Simulation summary

GFN1-xTB (tight binding) gives GeSn9 (R3m) a softest optical mode frequency at q = 0 (negative if unstable) of 23.29 cm-1.
HSE06 gives WMo3 (Immm) (same cell size and shape as TiMo3) a softest optical mode frequency at q = 0 (negative if unstable) of 134.4 cm-1.
r2SCAN predicts that MgZr3 (I4/mmm) (+1.5% biaxial strain in the (001) plane, other dimensions held) has a softest optical mode frequency at q = 0 (negative if unstable) of 105.8 cm-1.
r2SCAN gives SiGe (Pmma) a softest optical mode frequency at q = 0 (negative if unstable) of 108.6 cm-1, an average lattice thermal conductivity at 300 K of 67.21 W/mK and an average lattice thermal conductivity of the isotopically pure crystal at 300 K of 78.50 W/mK.
HSE06+D3 gives O1-NiO2 a softest optical mode frequency at q = 0 (negative if unstable) of 575.5 cm-1.
PBEsol predicts that Ti2Pt2NiCuAl2 (P-4m2) (-2% uniaxial strain along [001]) has a softest optical mode frequency at q = 0 (negative if unstable) of -34.79 cm-1.
HSE06 predicts that Ga4PAsSb2 (Pmm2) (ε_[010] = -1.5%, uniaxial) has a softest optical mode frequency at q = 0 (negative if unstable) of 58.76 cm-1.
r2SCAN predicts that CsRbCaH4 (I4mm) has a softest optical mode frequency at q = 0 (negative if unstable) of 53.79 cm-1, an ε_∞ (isotropic average) of 2.907, a zero-frequency electronic refractive index (directional average) of 1.705 and a linear birefringence (e-ray index minus o-ray index) of -0.014.
r2SCAN+D3(BJ)-ATM predicts that Ag2SnF6 (P-31m) (same cell size and shape as Na2SnF6) has a softest optical mode frequency at q = 0 (negative if unstable) of -80.45 cm-1, an ε_∞ (isotropic average) of 2.848 and a zero-frequency electronic refractive index (directional average) of 1.688.
r2SCAN gives Pb2CaS3 (P-3m1) a softest optical mode frequency at q = 0 (negative if unstable) of 43.13 cm-1, an average lattice thermal conductivity at 300 K of 1.555 W/mK, a lattice thermal conductivity perpendicular to the c axis at 300 K of 1.574 W/mK, a lattice thermal conductivity in the c direction at 300 K of 1.517 W/mK and an average lattice thermal conductivity of the isotopically pure crystal at 300 K of 1.558 W/mK.
r2SCAN predicts that InGa4PAs4 (R3m) (at 2 GPa) has a softest optical mode frequency at q = 0 (negative if unstable) of 38.67 cm-1.
SevenNet-0 (machine-learned potential) gives SrCaO4 (P2/c) a softest optical mode frequency at q = 0 (negative if unstable) of 94.93 cm-1.
HISS gives Ba2IrZnN (P4/mmm) (uniaxial strain ∥ [110]: +2%, transverse dimensions constant) a softest optical mode frequency at q = 0 (negative if unstable) of 32.84 cm-1.
r2SCAN+D3(BJ) predicts that Y4O4I3Br (Cm) has a softest optical mode frequency at q = 0 (negative if unstable) of 14.27 cm-1.
Stillinger-Weber (force field) gives HgZn3Se2Te2 (R3m) (uniaxial strain ∥ [1-100]: +2%, transverse dimensions constant) a softest optical mode frequency at q = 0 (negative if unstable) of 37.27 cm-1.
PBEsol gives BaCuF4 (P4/mbm) a softest optical mode frequency at q = 0 (negative if unstable) of 27.41 cm-1.